First-principles data

When the [FeCl5(H2O)]²⁻ dianion in the aqueous phase (octahedral sextet, five unpaired electrons) is calculated with ωB97M-V/SMD//B3LYP-D4 with no outer waters, the Fe–Cl Wiberg bond index (min) is 0.33, the maximum Fe–Cl bond order (Wiberg) is 0.47 and the Wiberg bond index between iron and the aqua ligand is 0.12.